Calculated properties

SiGe (#166), phosphorus at the germanium position (PGe) (next to 4 Ge), 1 in every 16 substituted by MS2 (remark: doubtful: it includes the strain energy of another functional's geometry) -> substitution energy 0.5 eV
WSSe, neutral tungsten-site vacancy (VW) in a sheet, 36-site supercell, all Δμ = 0 relative to the elemental phases by PET-OMat-S (machine-learned potential) -> formation energy 4.8 eV